We ran DFT-HSE06 on a substitutional gallium impurity at the aluminum site (next to 2 Ir and 6 Rh) in Al6IrRh5 (C2/m) (1 out of 18) and found that its substitution energy E_sub is 0.94 eV.